Pb4S2SeTe [R3m], R3m order with 10% unlike pairs by vdW-DF2 (remark: doubtful: it includes the strain energy of another functional's geometry) => energy difference ΔE with respect to the R-3m arrangement having 40% dissimilar-atom pairs 0.205 meV/atom